Simulation summary

With HSE06 with spin-orbit coupling, we obtain for Bi4As2Se3 (space group P-3m1) an energy gap E_g from HSE06 with spin-orbit interaction of 0.04 eV and a signed inversion gap at the HSE06 level (positive if normal, negative if inverted) of 0.16 eV.

Calculations on Bi1 Ge1 Te3 (space group R-3) with HSE06 with spin-orbit coupling yield an energy gap E_g from HSE06 with spin-orbit interaction of 0.11 eV and a signed inversion gap at the HSE06 level (positive if normal, negative if inverted) of -0.11 eV.